DFT results

Crystal & Symmetry & Method & Result \\
\hline
ZrFePt2 & P4/mmm & r2SCAN & density of states at the Fermi level with spin-orbit coupling 0.38 per eV per atom; atomisation energy per atom including spin-orbit effects 5.88 eV per atom \\
hafnium niobium germanide (Hf₂NbGe₆) & C222, orthorhombic & r2SCAN & density of states at the Fermi level with spin-orbit coupling 0.27 per eV per atom \\
Sc2ZrSb3 & I4/mmm & r2SCAN+rVV10 & density of states at the Fermi level with spin-orbit coupling 0.36 per eV per atom \\
La-Ir-Zn compound LaIr₂Zn₂ & P4/mmm, tetragonal & r2SCAN & density of states at the Fermi level with spin-orbit coupling 0.53 per eV per atom; atomisation energy per atom including spin-orbit effects 4.48 eV per atom \\
Ca2Ni3IrP4 & P-4m2 & r2SCAN & density of states at the Fermi level with spin-orbit coupling 0.41 per eV per atom; atomisation energy per atom including spin-orbit effects 4.66 eV per atom \\
Zn-Ga-Sn compound ZnGa₅Sn & P4/mmm, tetragonal & r2SCAN & density of states at the Fermi level with spin-orbit coupling 0.37 per eV per atom \\
Ba2LaSnS5 & Cmc21 & r2SCAN+rVV10 & density of states at the Fermi level with spin-orbit coupling 0.05 per eV per atom \\
Y₄GeBiTe₂ & P2/m, monoclinic & r2SCAN+rVV10 & density of states at the Fermi level with spin-orbit coupling 0.27 per eV per atom \\
rhodium telluride (Rh₂Te) & P6̄2m, hexagonal & r2SCAN & density of states at the Fermi level with spin-orbit coupling 0.39 per eV per atom \\
BiY₆P₂S₃ & C2/m, monoclinic & r2SCAN & density of states at the Fermi level with spin-orbit coupling 0.33 per eV per atom \\
Ca2PtAg & P21/m & r2SCAN & density of states at the Fermi level with spin-orbit coupling 0.36 per eV per atom \\
IrPd3 & I4/mmm & r2SCAN & density of states at the Fermi level with spin-orbit coupling 1.32 per eV per atom \\
PrPt & Cmcm & r2SCAN & density of states at the Fermi level with spin-orbit coupling 0.64 per eV per atom \\
gold antimonide (AuSb) & Fm3̄m, cubic & r2SCAN & density of states at the Fermi level with spin-orbit coupling 0.46 per eV per atom \\
scandium tin sulfide (Sc₅SnS₄) & I4/m, tetragonal & r2SCAN & density of states at the Fermi level with spin-orbit coupling 0.44 per eV per atom \\
W-Pt-Cu compound WPt₅Cu₂ & I4/mmm, tetragonal & r2SCAN & density of states at the Fermi level with spin-orbit coupling 0.88 per eV per atom; atomisation energy per atom including spin-orbit effects 5.33 eV per atom \\
Ta-Ir-Cu compound TaIr₂Cu & I4/mmm, tetragonal & r2SCAN & density of states at the Fermi level with spin-orbit coupling 0.51 per eV per atom; atomisation energy per atom including spin-orbit effects 6.55 eV per atom \\
Hg3CdSe4 & I-42m & r2SCAN+rVV10 & density of states at the Fermi level with spin-orbit coupling 0.00 per eV per atom \\
Ba-Pd-Pt-Ga compound BaPdPtGa₃ & Cmcm, orthorhombic & r2SCAN & density of states at the Fermi level with spin-orbit coupling 0.44 per eV per atom \\
Ti6AuGa & Pm-3 & r2SCAN & density of states at the Fermi level with spin-orbit coupling 1.01 per eV per atom \\
Sr-Fe-Ir compound Sr₂FeIr₂ & Immm, orthorhombic & r2SCAN & density of states at the Fermi level with spin-orbit coupling 0.55 per eV per atom \\
Ti4CrBi2 & I4/mcm & r2SCAN & density of states at the Fermi level with spin-orbit coupling 0.26 per eV per atom \\
La-Ru-Sn compound La₈RuSn₂ & C2/m, monoclinic & r2SCAN & density of states at the Fermi level with spin-orbit coupling 1.01 per eV per atom \\
Mg-Au-Ga compound Mg₈Au₂Ga₃ & Cmmm, orthorhombic & r2SCAN & density of states at the Fermi level with spin-orbit coupling 0.33 per eV per atom \\
Ca-Cu-Sn compound Ca₂CuSn₂ & C2/m, monoclinic & r2SCAN & density of states at the Fermi level with spin-orbit coupling 0.31 per eV per atom \\
ScMgRhIr & F-43m & r2SCAN & density of states at the Fermi level with spin-orbit coupling 0.40 per eV per atom; atomisation energy per atom including spin-orbit effects 5.13 eV per atom \\
Y₆CTe₂ & P2₁/c, monoclinic & r2SCAN+rVV10 & density of states at the Fermi level with spin-orbit coupling 0.74 per eV per atom \\
tin niobium sulfide (SnNbS₂) & P6̄m2, hexagonal & r2SCAN & density of states at the Fermi level with spin-orbit coupling 0.26 per eV per atom \\
lithium silver uranium selenide (Li₂AgUSe₄) & P2/m, monoclinic & r2SCAN & density of states at the Fermi level with spin-orbit coupling 0.45 per eV per atom \\
Au-In-Al-Sn compound Au₄In₂AlSn₃ & P3m1, trigonal & r2SCAN & density of states at the Fermi level with spin-orbit coupling 0.31 per eV per atom \\
La-Pt-Sn compound LaPt₄Sn & F4̄3m, cubic & r2SCAN & density of states at the Fermi level with spin-orbit coupling 0.70 per eV per atom \\
calcium yttrium platinum silicide (CaYPtSi₃) & Imm2, orthorhombic & r2SCAN & density of states at the Fermi level with spin-orbit coupling 0.47 per eV per atom; atomisation energy per atom including spin-orbit effects 5.09 eV per atom \\